Task: estimate the rev-vdW-DF2 result for the reaction POF3* → PF3* + O* on Pt(111) (remark: this method missed its lab check; the barrier may be too low, as DFT didn't follow the whole path).
Answer: reaction barrier measured from the adsorbed reactant 0.66 eV and ETS − E(gas-phase reactant) 0.36 eV